DFT results

crystal  symmetry  functional  remark  ω_max(Γ) [cm⁻¹]
SnCu2Ag  P4/mmm  DFT-PBE  without LO-TO splitting  165
Ge3C5  P-43m  GFN1-xTB (tight binding)  without LO-TO splitting  825